Calculated properties

hexagonal La₂O₃ (P3̄m1, No. 164), Fe substitutional on La, charge +2, spin 7/2, about Cs symmetry, nucleus: Fe with 4 O at 1.91 Å, part of the defect and with the most spin by r2SCAN on HSE06 geometries (remark: transition-metal guests' couplings missed their lab check; the orbital term is left out, and may be large) → ⁵⁷Fe isotropic HFC constant -9.56 MHz, anisotropic ⁵⁷Fe hyperfine coupling constant b (A∥ = a + 2b) -0.04 MHz
wurtzite AlN (P63mc), Fe on Al's site, charge 0, spin 5/2, about C3v symmetry, nucleus: Fe with 4 N at 1.95 to 1.97 Å, part of the defect and with the most spin by HSE (remark: transition-metal guests' couplings missed their lab check; the orbital term is left out, and may be large) → ⁵⁷Fe isotropic HFC constant -15.2 MHz, anisotropic ⁵⁷Fe hyperfine coupling constant b (A∥ = a + 2b) 0.03 MHz